## PdV (P4/mmm)
PBEsol results
energy of formation: -0.22 eV/atom

## MoSe4Ta2Te2 (P3m1), V(Ta)^{0} defect (site 1 of 2), calculated in a cell of 36 atoms
rVV10 results
remark: doubtful: the cells may differ in a second way, such as a distortion that only some of them made, so their differences needn't come from the stated change
density of states within about 0.4 eV of the Fermi level: 0.603 states/eV per atom

## Co3FeNi8(10-10) slab (P-31m), slab thickness = 11.0 Å
HSEsol results
remark: doubtful: the cells may be in different spin or electronic states, so their differences needn't come from the stated change
net moment: 1.28 μB/atom

## O3SnZr (R-3), freestanding sheet, 2 ML
TASK results
electron affinity: 1.88 eV